- scandium bromide (ScBr3) (P63/mcm): r2SCAN+rVV10 calculated E_g 2.20 eV; vs experimental value: ScBr3 (R-3): optical gap = 3.5 eV (p to d band edge, approximate, optical absorption)
- Ba1 Ge2 Se5 (Fd-3m): HSE06 hybrid DFT calculated E_g 2.36 eV
- Ba1 Co1 H6 K1 (F-43m): HSE06 hybrid DFT calculated E_g 4.29 eV
- H6 Li1 Mn1 Sr2 (P-3m1): HSE06 hybrid DFT calculated E_g 3.16 eV
- ZrCoBi (F-43m): HSE06 hybrid DFT calculated E_g 1.31 eV
- Ba2 F6 Mg1 (P-3m1): HSE06 hybrid DFT calculated E_g 9.57 eV
- SrPb(CO3)2 (Pm): DD-r2SCANH with spin-orbit coupling calculated E_g 6.63 eV
- As4 Ge1 S4 (I41/a): HSE06 hybrid DFT calculated E_g 2.30 eV
- Hf2 Ru3 Sc1 Si3 (Amm2): r2SCAN+rVV10 calculated E_g 0.00 eV
- La1 Rh1 Se1 (F-43m): r2SCAN+rVV10 calculated E_g 0.63 eV
- half-Heusler ZrPdBi: r2SCAN meta-GGA calculated E_g 0.00 eV
- LiThPd2As2 (P63/mmc): r2SCAN meta-GGA calculated E_g 0.00 eV
- K1 P2 Sb1 Se6 (P21): r2SCAN+rVV10 calculated E_g 2.08 eV
- Li2Zr5S8 (C2/m): r2SCAN meta-GGA calculated E_g 0.00 eV
- PbBeF4 (I-42m): HSE06 hybrid DFT calculated E_g 6.23 eV
- Fe1 Ge1 W1 (F-43m): HSE06 hybrid DFT calculated E_g 0.83 eV